Simulation summary

When the aqueous species Ru(C3H3O4)(H2O)4²⁺ (octahedral, doublet, ligand bound by 2 carboxyl O, protonated at carboxyl O; ligand, in any protonation state: malonate) is calculated with ωB97M-V/SMD//B3LYP-D4 with no outer waters, the lowest Ru–O(carboxyl) Wiberg bond index is 0.36, the largest Wiberg bond index between Ru and a carboxyl O of the ligand is 0.55, the smallest WBI between Ru and a coordinated water molecule is 0.33 and the highest WBI among the Ru–H2O bonds is 0.40.